First-principles data

1. ordered Hf0.5Ti0.5B (space group P4/mmm), on the lattice of HfTiC2: LDA near-Fermi-level density of states (DOS, window half-width ≈ 0.2 eV) 0.498 states/eV per atom, avg. Fermi velocity vF 6.684 10⁵ m/s
2. C15 LaPt2: LDA+SOC near-Fermi-level density of states (DOS, window half-width ≈ 0.2 eV) 0.382 states/eV per atom
3. Nb2AlC MAX phase, -3% biaxial strain in the (10-10) plane: LDA near-Fermi-level density of states (DOS, window half-width ≈ 0.2 eV) 0.395 states/eV per atom
4. rhombohedral Sb (space group R-3m), +1% biaxial strain in the (0001) plane: GGA-PBE (remark: doubtful: the k-mesh, or the interpolation on it, may be too coarse) near-Fermi-level density of states (DOS, window half-width ≈ 0.2 eV) 0.065 states/eV per atom
5. CoB (space group Pnma): WC (remark: doubtful: the average over energy may be far from the value at the Fermi level itself, and can even change the other way) near-Fermi-level density of states (DOS, window half-width ≈ 0.2 eV) 0.192 states/eV per atom
6. fluorite-type LuH2 (space group Fm-3m): r²SCAN near-Fermi-level density of states (DOS, window half-width ≈ 0.2 eV) 0.181 states/eV per atom, avg. Fermi velocity vF 7.690 10⁵ m/s, Voigt–Reuss–Hill shear modulus 69.78 GPa, isotropic Young's modulus in the Voigt–Reuss–Hill (VRH) scheme 168.9 GPa, elastic stiffness c11 165.1 GPa, elastic stiffness c12 63.09 GPa
7. WSiC2 (space group P3m1): r²SCAN near-Fermi-level density of states (DOS, window half-width ≈ 0.2 eV) 0.253 states/eV per atom, avg. Fermi velocity vF 4.809 10⁵ m/s, intraband plasma frequency ωp (isotropic average) 3.839 eV, Drude ħω_p (ab-plane component) 3.816 eV, ωp ∥ c 3.885 eV, orientationally averaged ρλ figure of merit 17.58 10⁻¹⁶ Ω m²
8. B2 MgAu: GGA-PBE near-Fermi-level density of states (DOS, window half-width ≈ 0.2 eV) 0.281 states/eV per atom, avg. Fermi velocity vF 13.44 10⁵ m/s, intraband plasma frequency ωp (isotropic average) 8.842 eV, orientationally averaged ρλ figure of merit 8.707 10⁻¹⁶ Ω m²
9. SiC (space group P-6m2): GGA-PBEsol near-Fermi-level density of states (DOS, window half-width ≈ 0.2 eV) 0.283 states/eV per atom, avg. Fermi velocity vF 10.88 10⁵ m/s, energy difference ΔE with respect to the zincblende phase 1234 meV/atom
10. white tin (Sn), +1.5% biaxial strain in the (001) plane: GGA-PBE near-Fermi-level density of states (DOS, window half-width ≈ 0.2 eV) 0.517 states/eV per atom, avg. Fermi velocity vF 12.27 10⁵ m/s, E_strain 3.249 meV/atom, mean in-plane normal stress in the tension-positive convention 1.250 GPa, intraband plasma frequency ωp (isotropic average) 8.827 eV, Drude ħω_p (ab-plane component) 9.143 eV
11. MoP (space group P-6m2), +1.5% uniaxial strain along [1-100], other dimensions held: LDA near-Fermi-level density of states (DOS, window half-width ≈ 0.2 eV) 0.403 states/eV per atom, avg. Fermi velocity vF 6.066 10⁵ m/s, intraband plasma frequency ωp (isotropic average) 5.485 eV, orientationally averaged ρλ figure of merit 10.96 10⁻¹⁶ Ω m², E_strain 3.716 meV/atom, uniaxial stress (tension positive) 5.546 GPa
12. NbTi3N4 (space group Cmmm), on the lattice of HfTi3N4: GGA-PBE near-Fermi-level density of states (DOS, window half-width ≈ 0.2 eV) 0.439 states/eV per atom
13. HfVCSi (space group P4/mmm): LDA near-Fermi-level density of states (DOS, window half-width ≈ 0.2 eV) 0.658 states/eV per atom, avg. Fermi velocity vF 3.078 10⁵ m/s
14. Mo3Al (space group Pm-3m), on the lattice of Mo3Ni: GGA-PBEsol near-Fermi-level density of states (DOS, window half-width ≈ 0.2 eV) 0.746 states/eV per atom, avg. Fermi velocity vF 4.687 10⁵ m/s, intraband plasma frequency ωp (isotropic average) 6.247 eV, orientationally averaged ρλ figure of merit 6.949 10⁻¹⁶ Ω m²
15. MoAg (space group P4/nmm), on the lattice of ZrAg: AM05 near-Fermi-level density of states (DOS, window half-width ≈ 0.2 eV) 0.982 states/eV per atom, avg. Fermi velocity vF 3.668 10⁵ m/s
16. TiTa2C3 (space group P-3m1): GGA-PBEsol near-Fermi-level density of states (DOS, window half-width ≈ 0.2 eV) 0.301 states/eV per atom, intraband plasma frequency ωp (isotropic average) 6.663 eV, Drude ħω_p (ab-plane component) 6.609 eV, ωp ∥ c 6.770 eV, orientationally averaged ρλ figure of merit 8.747 10⁻¹⁶ Ω m², resistivity–mean free path product in the basal plane 8.853 10⁻¹⁶ Ω m²
17. TiMoN2 (space group P-6m2): WC near-Fermi-level density of states (DOS, window half-width ≈ 0.2 eV) 0.580 states/eV per atom, avg. Fermi velocity vF 2.697 10⁵ m/s
18. Mo (space group Im-3m): r²SCAN near-Fermi-level density of states (DOS, window half-width ≈ 0.2 eV) 0.564 states/eV per atom, avg. Fermi velocity vF 8.256 10⁵ m/s
19. AlB2-type TiB2 (space group P6/mmm), -4.5% biaxial strain in the (0001) plane: WC near-Fermi-level density of states (DOS, window half-width ≈ 0.2 eV) 0.113 states/eV per atom, E_strain 81.23 meV/atom, mean in-plane normal stress in the tension-positive convention -36.88 GPa
20. L12 Ag3In: LAK (remark: doubtful) near-Fermi-level density of states (DOS, window half-width ≈ 0.2 eV) 0.316 states/eV per atom
21. alpha-NiS: GGA-PBEsol near-Fermi-level density of states (DOS, window half-width ≈ 0.2 eV) 0.623 states/eV per atom, intraband plasma frequency ωp (isotropic average) 4.647 eV, Drude ħω_p (ab-plane component) 3.978 eV, ωp ∥ c 5.756 eV, orientationally averaged ρλ figure of merit 10.57 10⁻¹⁶ Ω m², resistivity–mean free path product in the basal plane 14.53 10⁻¹⁶ Ω m²
22. B2 YZn (space group Pm-3m), +1% biaxial strain in the (001) plane: GGA-PBEsol near-Fermi-level density of states (DOS, window half-width ≈ 0.2 eV) 1.134 states/eV per atom, avg. Fermi velocity vF 2.915 10⁵ m/s, intraband plasma frequency ωp (isotropic average) 4.125 eV, Drude ħω_p (ab-plane component) 4.199 eV, ωp ∥ c 3.972 eV, orientationally averaged ρλ figure of merit 10.30 10⁻¹⁶ Ω m²
23. B1 CdO, at 8 GPa: GGA-PBEsol (remark: doubtful) near-Fermi-level density of states (DOS, window half-width ≈ 0.2 eV) 0.040 states/eV per atom
24. fluorite-type AuAl2, at 7.5 GPa: GGA-PBEsol near-Fermi-level density of states (DOS, window half-width ≈ 0.2 eV) 0.295 states/eV per atom, avg. Fermi velocity vF 10.93 10⁵ m/s, intraband plasma frequency ωp (isotropic average) 7.737 eV, orientationally averaged ρλ figure of merit 9.812 10⁻¹⁶ Ω m²
25. HfNbN (space group P4/nmm), on the lattice of TaNbN: WC near-Fermi-level density of states (DOS, window half-width ≈ 0.2 eV) 0.602 states/eV per atom
26. L10 PtZn (space group P4/mmm), at 5 GPa: LDA near-Fermi-level density of states (DOS, window half-width ≈ 0.2 eV) 0.203 states/eV per atom, avg. Fermi velocity vF 11.71 10⁵ m/s
27. CaPd2Ge2 (space group I4/mmm): GGA-PBE near-Fermi-level density of states (DOS, window half-width ≈ 0.2 eV) 0.528 states/eV per atom
28. rock-salt ScS (space group Fm-3m), +3% biaxial strain in the (111) plane, other dimensions held: GGA-PBE near-Fermi-level density of states (DOS, window half-width ≈ 0.2 eV) 0.541 states/eV per atom, avg. Fermi velocity vF 7.074 10⁵ m/s, intraband plasma frequency ωp (isotropic average) 6.406 eV, Drude ħω_p (ab-plane component) 6.391 eV, ωp ∥ c 6.434 eV, orientationally averaged ρλ figure of merit 9.017 10⁻¹⁶ Ω m²
29. B2 RuGa, at 4.5 GPa: GGA-PBEsol near-Fermi-level density of states (DOS, window half-width ≈ 0.2 eV) 0.862 states/eV per atom, avg. Fermi velocity vF 4.926 10⁵ m/s, intraband plasma frequency ωp (isotropic average) 7.643 eV, orientationally averaged ρλ figure of merit 5.646 10⁻¹⁶ Ω m²
30. nickeline (NiAs): WC near-Fermi-level density of states (DOS, window half-width ≈ 0.2 eV) 0.559 states/eV per atom, avg. Fermi velocity vF 5.790 10⁵ m/s
31. W2VN3 (space group P-6m2): RPBE near-Fermi-level density of states (DOS, window half-width ≈ 0.2 eV) 0.510 states/eV per atom
32. NiAs-type IrSn (space group P6_3/mmc), -0.8% biaxial strain in the (0001) plane: GGA-PBE near-Fermi-level density of states (DOS, window half-width ≈ 0.2 eV) 0.390 states/eV per atom, avg. Fermi velocity vF 7.995 10⁵ m/s, E_strain 1.930 meV/atom, mean in-plane normal stress in the tension-positive convention -1.895 GPa